Computed values

bare α-quartz SiO2(0001), closed by siloxane bridges, one impact of a neutral 50 eV Ar atom, incident along the normal, aimed at a point 0.1 Å from the highest Si atom, on a line that passes 1.57 Å from O at the top and 1.51 Å from O 0.1 Å below the top, slab at 0 K, at the moment of the greatest force on the projectile; r2SCAN+rVV10 on r2SCAN geometries (remark: not checked against measurements; one trajectory, not a mean); E_pot − E_pot(slab at rest, projectile at ∞): 29.77 eV
p(2×2)-reconstructed Si(100) (initially bare, buckled dimers) after an uptake of 13.5 F atoms nm⁻², one impact of a neutral 25 eV Kr atom, normal incidence, aimed 0.1 Å from the highest Si atom, on a line passing 1.30 Å from F 0.8 Å above the top and 1.50 Å from F 0.6 Å above the top, slab at 0 K, at the moment of greatest force on the projectile; DFT-r2SCAN (remark: not checked against measurements; one trajectory, not a mean); E_pot − E_pot(slab at rest, projectile at ∞): 10.26 eV